Computed values

Formula	System	Method	Remark	Result
B at a (10-11)[1-210] STGB in hcp Ru	at interstitial sites, 1.52 atoms nm⁻² of solute	r2SCAN meta-GGA	-	nearest-neighbor B-Ru distance (shortest) 2.02 angstrom; net atomic charge of the B solute from Bader analysis -0.08 e; normal expansion relative to the clean grain boundary 0.07 angstrom
interstitially B-doped Σ5 (210)[001] symmetric tilt GB in CsCl-type RuAl	solute coverage 2.51 atoms/nm²	r2SCAN meta-GGA	the solute changed the boundary's structure	nearest-neighbor B-Ru distance (shortest) 2.16 angstrom; nearest-neighbor B-Al distance (shortest) 2.28 angstrom; normal expansion relative to the clean grain boundary 0.13 angstrom